La₃LuS₄ [Cmmm] by GGA-PBEsol → formation enthalpy -2.17 eV/atom
AsCa₂ClMg₂S₂ [Imm2] by OFR2 (remark: doubtful: it includes the strain energy of another functional's geometry) → formation enthalpy -1.62 eV/atom